Calculated properties

Q: What does r2SCAN+rVV10 give for monoclinic (P21/c) HfO2 with S on 3.12% of the anion sites (stress-free, Hf32O62S2 cell)?
A: The mean Hf charge state from Bader partitioning, positive for electron loss is 2.71 e, the mean O charge state from Bader partitioning, positive for electron loss is -1.36 e and the mean S charge state from Bader partitioning, positive for electron loss is -1.16 e.